According to r²SCAN with spin-orbit coupling in second variation, TiCr3FeTe6 [#146] has a r2SCAN m_orb at the site with the largest local moment of 0.018 μ_B.
At the r²SCAN with spin-orbit coupling in second variation level, Co2Fe [#139] shows a r2SCAN m_orb at the site with the largest local moment of 0.044 μ_B.
According to r²SCAN with spin-orbit coupling in second variation, SnCr3S8 [#166] has a r2SCAN m_orb at the site with the largest local moment of -0.030 μ_B.
According to r²SCAN with spin-orbit coupling in second variation, Fe3C (iron carbide) [#167] has a r2SCAN m_orb at the site with the largest local moment of 0.048 μ_B.
At the r²SCAN with spin-orbit coupling in second variation level, Al2NiMn [#123] shows a r2SCAN m_orb at the site with the largest local moment of 0.013 μ_B.
According to r²SCAN with spin-orbit coupling in second variation, Ni7Fe [#225] has a r2SCAN m_orb at the site with the largest local moment of 0.046 μ_B.
At the r²SCAN with spin-orbit coupling in second variation level, IrCo3FeTh [#187] shows a r2SCAN m_orb at the site with the largest local moment of 0.047 μ_B.
At the r²SCAN with spin-orbit coupling in second variation level, WFe2 [P63/mmc] shows a r2SCAN m_orb at the site with the largest local moment of 0.048 μ_B.
At the r²SCAN with spin-orbit coupling in second variation level, Fe3W2Ge [#194] shows a r2SCAN m_orb at the site with the largest local moment of 0.109 μ_B.
At the r²SCAN with spin-orbit coupling in second variation level, Mn7OsIr2Ga2 [I-4m2] shows a r2SCAN m_orb at the site with the largest local moment of 0.025 μ_B.
According to r²SCAN with spin-orbit coupling in second variation, Ga2Os3Mn3 [#115] has a r2SCAN m_orb at the site with the largest local moment of 0.034 μ_B.
At the r²SCAN with spin-orbit coupling in second variation level, IrCoFe2ScY [#8] shows a r2SCAN m_orb at the site with the largest local moment of 0.070 μ_B.
According to r²SCAN with spin-orbit coupling in second variation, ThFe3Ni2 [P6/mmm] has a r2SCAN m_orb at the site with the largest local moment of 0.039 μ_B.
According to r²SCAN with spin-orbit coupling in second variation, GaCo3 [#123] has a r2SCAN m_orb at the site with the largest local moment of 0.064 μ_B.
According to r²SCAN with spin-orbit coupling in second variation, CoMn4SiB2 [#140] has a r2SCAN m_orb at the site with the largest local moment of 0.012 μ_B.
At the r²SCAN with spin-orbit coupling in second variation level, NiFe3 [#123] shows a r2SCAN m_orb at the site with the largest local moment of 0.046 μ_B.